{"formula": "metal-ferroelectric-metal stack of (001)-oriented P4mm BaTiO3 and Pd(001) electrodes at zero bias", "case": "16 cation planes thick, ending in TiO2 below and BaO above, fcc Pd strained to fit the film, abrupt single-domain model, polarized toward the top interface", "xc": "r2SCAN+rVV10", "remark": "not checked against measurements", "out-of-plane polarization of the mid-film structure, evaluated at zero field [μC/cm2]": 35.6, "D-field in the middle of the film [μC/cm2]": 35.8, "out-of-plane strain at the film centre with respect to bulk constrained to the same in-plane lattice [%]": 0.2, "bulk ⟨Δz⟩ (mean out-of-plane polar cation–anion offset) [Å]": 0.14}
{"formula": "KNbO3(001) thin-film capacitor (polar tetragonal P4mm phase) with TiC(001) electrodes at zero bias (short circuit)", "case": "17 cation planes thick, ending in KO, rock-salt TiC strained to fit the film, abrupt single-domain model", "xc": "PBEsol on r2SCAN+rVV10 geometries", "remark": "not checked against measurements; the electrode is strained by up to 8.1%; sensitive to the k-mesh; carriers spilled into the film in r2SCAN+rVV10, so barriers and fields reflect a pinned band edge, not the interface", "through-thickness electric field in the film (positive along P, negative against it) [MV/cm]": -2.0}
{"formula": "amorphous InGaZnO_x (In/Ga/Zn molar ratio 1/3/2)", "case": "O atom (bonded to 3 Ga; 3.58 Å from the defect) at interstitial H (charge -1; as a hydroxyl; nearest metals Ga at 2.3 Å, Zn at 2.5 Å, Ga at 2.8 Å, Zn at 2.8 Å and Ga at 2.9 Å)", "xc": "r²SCAN", "remark": "such values missed their lab check; a learned potential made the glass; metals trap two of the electrons, and in HSE06 such forms are almost never as stable as charge +1; the sign means little, as η is near 1", "¹⁷O C_Q [MHz]": 3.73, "asymmetry ηQ of the quadrupole coupling tensor": 0.92}
{"formula": "amorphous InGaZnO_x (In/Ga/Zn molar ratio 2/2/1)", "case": "O atom (bonded to 1 Ga and 3 Zn; 3.48 Å from the defect) at interstitial H (charge -1; as H on metal; nearest metals Ga at 1.6 Å, Ga at 2.4 Å, Zn at 2.5 Å, Zn at 3.0 Å and In at 3.5 Å)", "xc": "HSE06 on r2SCAN geometries", "remark": "such values missed their lab check; a learned potential made the glass; usually not the lowest form at this charge; includes a lasting rearrangement of the glass; the sign means little, as η is near 1", "¹⁷O C_Q [MHz]": 3.16}